## bare Ge(100) p(2×2) surface with tilted dimers, surface Ge atom (bonded to 3 Ge, and to Hf of the adsorbate; 0.4 Å below the adsorbate-free surface's top heavy atom) beside the adsorbed product of the step Hf(NMe2)3* → Hf(NMe2)2* + NMe2* (earlier: Hf(NMe2)4 dissociates at its bond to NMe2), coverage = 0.78/nm2
r2SCAN+rVV10 results
remark: the product may have lower forms
shortest Ge–Ge bond length: 2.48 angstrom
longest Ge–Ge bond length: 2.59 angstrom
r(Ge_surf–Hf_ads): 2.64 angstrom